crystal & case & method & remark & result \\
\hline
interstitial B at the Σ11 (113)[1$\bar{1}$0] STGB in CaF2-type NiSi$_2$ & most stable interstitial site, one solute atom per 0.72 nm² & r²SCAN & not checked against measurements & segregation energy relative to an interstitial site in bulk NiSi$_2$ (negative = favourable) -3.19 eV \\
CH$_3$C(O)CC(CH$_3$)O(ads) on RuAl(100) with Al termination & - & rev-vdW-DF2 & - & total net Bader charge summed over the adsorbate atoms -1.81 e; adsorption-induced work function change at a coverage of one adsorbate per 1.07 nm² -0.15 eV; harmonic ν$_{max}$ of the adsorbate 3068 1/cm \\
N interstitial in a TiN(001)/monoclinic HfO$_2$(010)/TiN(001) stack containing 3.7 additional O per nm² & 1.7 Å from the electrode's outer plane at interface 1, 9.4×10¹³ per cm² & HSE & one site in one model & change in the electrode's Bader electron count caused by the defect -1.26; Bader charge of the N atom -1.40 e \\
missing oxygen atom in amorphous In-Ga oxide with an In-to-Ga atomic ratio of 3:1 & 180-atom sample no. 2 & HSE06 (relaxed in HSE06) & a learned potential made the glass; not checked against measurements & macroscopic migration barrier, highest saddle on the easiest long-range path minus deepest-site energy, q = +2 1.76 eV \\